{"formula": "tetragonal HfNiSi2", "sg": "P4/nmm", "xc": "DFT-r2SCAN", "volume [A^3/atom]": 14.8}
{"formula": "tetragonal CaMg6Y", "sg": "P4/mmm", "xc": "r²SCAN+SOC", "E_form [eV per atom]": -0.05}
{"formula": "tetragonal Ba2HFCl2", "sg": "P-4m2", "xc": "DFT-PBEsol", "static relative permittivity": 8.8}
{"formula": "monoclinic bismuth disulfide", "sg": "C2/c", "xc": "DFT-r2SCAN", "calculated direct band gap [eV]": 0.867}
{"formula": "TbMnCoSi2", "sg": "I-4m2", "xc": "PBEsol+DMFT", "maximum long-time d-shell magnetic moment in the paramagnetic phase [μ_B]": 1.484, "maximum instantaneous local moment of a d shell [μ_B]": 2.321, "quasiparticle mass renormalization": 2.421}
{"formula": "trigonal Sr2TeI2", "sg": "P-3m1", "case": "ε_biax = +2% in the (0001) plane", "xc": "rVV10", "volume [A^3/atom]": 42.8}
{"formula": "ScCoFeGe2", "sg": "I-4m2", "case": "-2.25% biaxial strain in the (001) plane", "xc": "DFT-PBEsol", "near-Fermi-level density of states (DOS, window half-width ≈ 0.2 eV) [states/eV per atom]": 0.775, "strain energy per atom [meV atom⁻¹]": 10.85, "average in-plane stress (tensile positive) [GPa]": -5.002}
{"formula": "cubic MoWV4", "sg": "F-43m", "xc": "DFT-HSE06", "ν_H": 0.334, "longitudinal acoustic velocity (polycrystalline average) [km s⁻¹]": 6.256, "polycrystalline transverse sound velocity [km s⁻¹]": 3.122, "Θ_D (elastic) [K]": 433.6}
{"formula": "rhombohedral MgZnO2", "sg": "R3m", "case": "-3% axial strain in the [11-20] direction", "xc": "DFT-PBEsol", "remark": "without LO-TO splitting", "highest optical phonon frequency at Γ [cm^-1]": 550}
{"formula": "Ga3GeCN3", "sg": "Pm", "case": "at 4.5 GPa", "xc": "DFT-PBEsol", "lowest ω_opt(Γ) (< 0 if imaginary) [cm^-1]": 136.1, "ε_∞ (isotropic average)": 6.283, "mean long-wavelength refractive index": 2.507}
{"formula": "trigonal Pt2Te3S", "sg": "P-3m1", "xc": "rVV10", "G_Hill [GPa]": 26.20, "isotropic Young's modulus in the Voigt–Reuss–Hill (VRH) scheme [GPa]": 66.85, "elastic stiffness constant C11 [GPa]": 132.6, "elastic stiffness constant C12 [GPa]": 46.16, "elastic stiffness constant C13 [GPa]": 33.26, "elastic stiffness constant C33 [GPa]": 41.22}
{"formula": "CuPN2", "sg": "I-42d", "case": "+0.8% uniaxial strain along [001]", "xc": "DSH", "calculated bandgap [eV]": 4.12}
{"formula": "Mg2SiSe4", "sg": "Fd-3m", "case": "at 1.5 GPa", "xc": "DFT-r2SCAN", "remark": "without LO-TO splitting", "highest optical phonon frequency at Γ [cm^-1]": 406}
{"formula": "monoclinic K6Cu2IBr3", "sg": "C2", "case": "using the K6Au2IBr3 cell parameters", "xc": "DFT-PBEsol", "remark": "without LO-TO splitting", "highest optical phonon frequency at Γ [cm^-1]": 135}
{"formula": "rhombohedral Rb2AuCl", "sg": "R3m", "xc": "PET-OMat-S (machine-learned potential)", "remark": "without LO-TO splitting", "highest optical phonon frequency at Γ [cm^-1]": 107}
{"formula": "monoclinic HgZn3Te4", "sg": "Cm", "xc": "PET-OMAD-S (machine-learned potential)", "bulk elastic modulus [GPa]": 46}
{"formula": "YTeH", "sg": "P-6m2", "xc": "DFT-PBEsol", "volume [A^3/atom]": 18.7}
{"formula": "cadmium silicon phosphide chalcopyrite", "case": "P = 2 GPa", "xc": "evGW0@r²SCAN", "calculated bandgap [eV]": 1.89, "observed": "CdSiP2 (chalcopyrite, I-42d): band gap = 2.21 eV (300 K, pseudodirect, undoped)"}
{"formula": "tetragonal HfAgZn", "sg": "P4/nmm", "xc": "PET-MAD-S 1.6 (machine-learned potential)", "E_form [eV per atom]": -0.10}
{"formula": "rhombohedral ThOHI", "sg": "R-3m", "xc": "B1WC", "calculated bandgap [eV]": 3.82}
{"formula": "tetragonal WPd2Ag", "sg": "P4/mmm", "xc": "MACE-MPA-0 (machine-learned potential)", "remark": "without LO-TO splitting", "highest optical phonon frequency at Γ [cm^-1]": 169}
{"formula": "tetragonal BaAu2O4", "sg": "I4_1/a", "case": "+2.4% axial strain in the [001] direction", "xc": "DFT-r2SCAN", "calculated bandgap [eV]": 1.70}
{"formula": "rhombohedral HgCd4SSe4", "sg": "R3m", "xc": "PET-OMAD-S (machine-learned potential)", "volume [A^3/atom]": 27.6}
{"formula": "trigonal InAlPAs", "sg": "P3m1", "case": "-3% axial strain in the [1-100] direction", "xc": "GFN1-xTB (tight binding)", "volume [A^3/atom]": 23.2}